DFT results

crystal  system  theory  DOS near E_F (about ±0.2 eV) [states/eV per atom]
IrAuSn4  slab model of the (101) surface, around 11 Å thick, {111} surface in the parent cubic setting  DFT-LDA  0.421